According to r2SCAN+rVV10, triclinic C16H24Cl6N2Pt in P-1, #2 has a calculated smallest direct gap including spin–orbit coupling (SOC) of 2.44 eV.
At the DFT (r2SCAN) level, Bi2MgZrO6 in R3 shows a calculated smallest direct gap including spin–orbit coupling (SOC) of 3.20 eV.
At the r2SCAN+rVV10 level, monoclinic Tl3P11 in Cm, #8 shows a calculated smallest direct gap including spin–orbit coupling (SOC) of 0.76 eV.
According to DFT (r2SCAN), cubic Ba2ScPaO6 in Fm-3m, #225 has a calculated smallest direct gap including spin–orbit coupling (SOC) of 3.55 eV.
According to DFT (r2SCAN), Rb3Bi2PaO9 in P-3m1 has a calculated smallest direct gap including spin–orbit coupling (SOC) of 0.07 eV.
According to DFT (r2SCAN), BaCa2OsO6(O2) in P-1 has a calculated smallest direct gap including spin–orbit coupling (SOC) of 0.18 eV.
At the DFT (r2SCAN) level, orthorhombic La2AcGaN4 in Cmcm, #63 shows a calculated smallest direct gap including spin–orbit coupling (SOC) of 1.04 eV.
At the DFT (r2SCAN) level, monoclinic KTlSn2F6 in C2/c, #15 shows a calculated smallest direct gap including spin–orbit coupling (SOC) of 3.12 eV.
According to DFT (r2SCAN), cubic Cs2TlIrF6 in Fm-3m, #225 has a calculated smallest direct gap including spin–orbit coupling (SOC) of 2.19 eV.
At the r2SCAN+rVV10 level, orthorhombic Rb2AuBr in Cmcm, #63 shows a calculated smallest direct gap including spin–orbit coupling (SOC) of 0.69 eV.
At the DFT (r2SCAN) level, orthorhombic NaAuO2 in Cmcm, #63 shows a calculated smallest direct gap including spin–orbit coupling (SOC) of 2.01 eV.
According to DFT (r2SCAN), Bi2Cu2ZrO4Se2 in I4/mmm has a calculated smallest direct gap including spin–orbit coupling (SOC) of 0.50 eV.
At the DFT (r2SCAN) level, monoclinic CsBiGeO4 in P21/m, #11 shows a calculated smallest direct gap including spin–orbit coupling (SOC) of 3.55 eV.
According to r2SCAN+rVV10, H2PoCl6 in C2/c has a calculated smallest direct gap including spin–orbit coupling (SOC) of 2.48 eV.
According to r2SCAN+rVV10, triclinic KTe2F9 in P-1, #2 has a calculated smallest direct gap including spin–orbit coupling (SOC) of 5.12 eV.
According to DFT (r2SCAN), tetragonal Nb2Co2GaBi in I-42d, #122 has a calculated smallest direct gap including spin–orbit coupling (SOC) of 1.05 eV.
At the r2SCAN+rVV10 level, monoclinic LiTlMgBr4 in P21/m, #11 shows a calculated smallest direct gap including spin–orbit coupling (SOC) of 4.10 eV.
According to r2SCAN+rVV10, triclinic CsTlSiSe3 in P-1, #2 has a calculated smallest direct gap including spin–orbit coupling (SOC) of 2.37 eV.
At the DFT (r2SCAN) level, triclinic Sr2Bi3V3O14 in P-1, #2 shows a calculated smallest direct gap including spin–orbit coupling (SOC) of 3.21 eV.
At the r2SCAN+rVV10 level, orthorhombic ZrGeTe3 in Pnma, #62 shows a calculated smallest direct gap including spin–orbit coupling (SOC) of 0.07 eV.
According to r2SCAN+rVV10, tetragonal K2IF in P4/nmm, #129 has a calculated smallest direct gap including spin–orbit coupling (SOC) of 4.63 eV.
At the DFT (r2SCAN) level, monoclinic Rb2Sr2TeO6 in C2/m, #12 shows a calculated smallest direct gap including spin–orbit coupling (SOC) of 3.00 eV.
According to r2SCAN+rVV10, TaS2I2 in P-1 has a calculated smallest direct gap including spin–orbit coupling (SOC) of 1.58 eV.
According to r2SCAN+rVV10, tetragonal RbKAu4As2 in I-4, #82 has a calculated smallest direct gap including spin–orbit coupling (SOC) of 0.60 eV.
According to DFT (r2SCAN), triclinic RaAlSi5O2N7 in P1, #1 has a calculated smallest direct gap including spin–orbit coupling (SOC) of 5.01 eV.
According to r2SCAN+rVV10, Cs2RbPb2I7 in I4/mmm has a calculated smallest direct gap including spin–orbit coupling (SOC) of 1.07 eV.
At the DFT (r2SCAN) level, rhombohedral LiAgPa2S6 in R3, #146 shows a calculated smallest direct gap including spin–orbit coupling (SOC) of 1.21 eV.
According to r2SCAN+rVV10, monoclinic LiTlBiCl5 in C2/c, #15 has a calculated smallest direct gap including spin–orbit coupling (SOC) of 2.76 eV.
According to DFT (r2SCAN), trigonal PbGaSbO6 in P-31c, #163 has a calculated smallest direct gap including spin–orbit coupling (SOC) of 0.57 eV.
According to r2SCAN+rVV10, C12H8N2O6U in Cc has a calculated smallest direct gap including spin–orbit coupling (SOC) of 2.18 eV.
According to DFT (r2SCAN), trigonal Rb2Pb2Ti2O7 in P-3m1, #164 has a calculated smallest direct gap including spin–orbit coupling (SOC) of 3.58 eV.
According to DFT (r2SCAN), cubic LiTaOsSn in F-43m, #216 has a calculated smallest direct gap including spin–orbit coupling (SOC) of 1.53 eV.